Within r²SCAN (VASP, relaxed, spin orbit: False), In_Ge at the a-Ti0.33(Si,Ge)0.67/Si0.5Ge0.5 contact (plane 3, site 4, 3 Ge + 1 Si neighbours, sample 3) is found to have an energy change on segregation from the bulk of -0.48 eV, an n-SBH change of 0.727 eV and a dopant-induced volume change ΔV of 5.79 Å3.
Within PET-MAD (a learned potential, unrelaxed), a substitutional gallium impurity at the a-Ti0.33(Si,Ge)0.67-on-Si0.5Ge0.5 contact (sample 4, atomic plane 3, Si site 2, first shell of 1 Ge and 3 Si) is found to have an energy change on segregation from the bulk of -0.136 eV.
S for Ge in plane 3 (site 5, with 4 Si as neighbours) at a contact of amorphous Ti0.50(Si,Ge)0.50 on Si0.5Ge0.5, wide sample 1 was studied in PET-MAD (a learned potential, unrelaxed), where its energy change on segregation from the bulk equals -0.513 eV.
B for Si in the film (site 7, with 7 Ti and 2 Si as neighbours) at a contact of amorphous Ti0.50Si0.50 on Si, sample 17 was studied in PET-MAD (a learned potential, unrelaxed), where its energy change on segregation from the bulk equals 0.211 eV.
Within HSE06 + spin-orbit coupling, the antimony dopant replacing silicon at site 1 of atomic plane 4 (coordinated by 4 Si) at the interface between silicon and amorphous Ti0.50Si0.50, sample 11 is found to have an energy change on segregation from the bulk of 0.0617 eV and an n-SBH change of -0.509 eV.
Sb_Ge at the a-Ti0.50(Si,Ge)0.50/Si0.5Ge0.5 contact (plane 3, site 3, 2 Ge + 2 Si neighbours, sample 9) was studied in r²SCAN (VASP, relaxed, spin orbit: False), where its energy change on segregation from the bulk equals -0.341 eV, its n-SBH change equals -0.355 eV and its dopant-induced volume change ΔV equals 12.5 Å3.
the arsenic dopant replacing silicon at site 1 of atomic plane 2 (coordinated by 4 Si) at the interface between silicon and amorphous Ti0.50Si0.50, sample 17 was studied in r²SCAN (VASP, relaxed), where its energy change on segregation from the bulk equals -0.746 eV, its n-SBH change equals -0.201 eV and its dopant-induced volume change ΔV equals 3.24 Å3.
Within r²SCAN (VASP, relaxed, force limit: 0.01), the arsenic dopant replacing silicon at site 1 of atomic plane 1 (coordinated by 4 Si) at the interface between silicon and amorphous Y0.33Si0.67, sample 4 is found to have an energy change on segregation from the bulk of -0.575 eV, an n-SBH change of -0.265 eV and a dopant-induced volume change ΔV of 5.52 Å3.
the B_Si defect coordinated to 3 Co and 4 Si at site 2 in plane 1 of Si/a-Co0.50Si0.50 junction sample 1 was studied in HSE06 + spin-orbit coupling, where its energy change on segregation from the bulk equals -0.362 eV and its n-SBH change equals -0.08 eV.
Within r²SCAN (VASP, relaxed, force limit: 0.02, k points: 4, spin orbit: False), Sn for Si in plane 3 (site 1, with 4 Si as neighbours) at a contact of amorphous Ti0.50Si0.50 on Si, sample 3 is found to have an energy change on segregation from the bulk of 0.0629 eV, an n-SBH change of -0.0331 eV and a dopant-induced volume change ΔV of 9.99 Å3.
Al for Si in plane 4 (site 8, with 4 Si as neighbours) at a contact of amorphous Ti0.50Si0.50 on Si, wide sample 7 was studied in HSE06 + spin-orbit coupling, where its energy change on segregation from the bulk equals -0.785 eV and its n-SBH change equals 0.410 eV.
Within r²SCAN (VASP, relaxed), Se for Si in the film (site 15, with 5 Ti and 2 Ge as neighbours) at a contact of amorphous Ti0.50(Si,Ge)0.50 on Si0.5Ge0.5, wide sample 9 is found to have an energy change on segregation from the bulk of -2.37 eV, an n-SBH change of -0.0323 eV and a dopant-induced volume change ΔV of 4.86 Å3.